Within hybrid DFT (HSE06), the neutral Zn vacancy (V(Zn)) (next to 4 S) in trigonal CdZn₃S₃Se (P3m1) (relative to the pure elements, supercell of 32 atoms) (remark: doubtful: it includes the strain energy of another functional's geometry) is found to have a formation energy E_f of 5.19 eV.
A neutral Ti-on-Hf antisite defect (Ti(Hf)) in a sheet of HfTiSSe₃ (relative to the pure elements, supercell of 36 atoms) was studied in DFT (LDA) (remark: doubtful: it includes the strain energy of another functional's geometry), where its formation energy E_f equals 0.74 eV.
Within SevenNet-l3i5 (machine-learned potential), a neutral Hf vacancy in MgHfFe4 (F-43m) (24-atom cell, from the pure elements) is found to have a formation energy E_f of 3.22 eV.
Within PET-OMAD-S (machine-learned potential), a neutral Se-on-Ge antisite defect (Se(Ge)) in triclinic Cs₂GeSe₄ (P1̄) (relative to the pure elements, supercell of 28 atoms) is found to have a formation energy E_f of 1.91 eV.
A neutral Ba vacancy (next to 8 Ba, 3 Ge and 4 Sn) in Ba2SnGe (P21/m) (32-atom cell, from the pure elements) was studied in BEEF-vdW (remark: doubtful: it includes the strain energy of another functional's geometry), where its formation energy E_f equals 1.92 eV.
Within DFT-PBEsol, the neutral In vacancy (V(In)) (6-fold site) in monoclinic Au₃In₄ (C2/m) (supercell of 28 atoms, under gold-rich conditions) is found to have a formation energy E_f of 1.29 eV.
Within DFT (r2SCAN), a neutral Sc-on-Mg antisite defect (Sc(Mg)) in cubic MgScCu₄ (F4̄3m) (relative to the pure elements, supercell of 48 atoms) is found to have a formation energy E_f of 0.21 eV.
The neutral Cd vacancy (V(Cd)) in orthorhombic CdZn₃STe₃ (Pmm2) (relative to the pure elements, supercell of 32 atoms) was studied in hybrid DFT (HSE06) (remark: doubtful: it includes the strain energy of another functional's geometry), where its formation energy E_f equals 2.92 eV.
A neutral Sc-on-Ag antisite defect (Sc(Ag)) (next to 5 Ag, 3 Sc and 2 Y) in orthorhombic YScAg₄ (Cmmm) (relative to the pure elements, supercell of 36 atoms) was studied in DFT-PBEsol, where its formation energy E_f equals 1.22 eV.
Within DFT (r2SCAN), the neutral Bi vacancy (V(Bi)) in tetragonal TmBi₂O₄Cl (P4/mmm) (relative to the pure elements, supercell of 32 atoms) is found to have a formation energy E_f of 5.95 eV.
The neutral Al self-interstitial (Alᵢ) in cubic V₃Ir₄Al₈ (Pm3̄m) (relative to the pure elements, supercell of 30 atoms) was studied in DFT (LDA) (remark: doubtful: it includes the strain energy of another functional's geometry), where its formation energy E_f equals 0.51 eV.
A neutral Al vacancy (next to 6 Al, 6 Cu and 2 Ni) in NiCu5Al6 (Cmmm) (36-atom cell, from the pure elements) was studied in AM05 (remark: doubtful: it includes the strain energy of another functional's geometry), where its formation energy E_f equals 1.18 eV.